First-principles data

With r2SCAN meta-GGA, we obtain for trigonal Hg3Mg3Se5S [P31m] (remark: doubtful: it includes the strain energy of another functional's geometry) a mixing enthalpy with respect to P3m1 HgMgS2 and P3m1 HgMgSe2 of 7.554 meV per atom.